A sheet of LaLuGeI2 (two layers, turned 180°, I over Lu) was studied in PBEsol+D3(BJ) (remark: doubtful: the smearing may have much effect on the result), where its E_vac − E_VBM equals 4.44 eV.

A 2D slab of platinum(IV) selenide (bilayer, 180° twist, Se above subsurface Se) was studied in DFT (LDA) (remark: doubtful), where its E_vac − E_VBM equals 5.12 eV.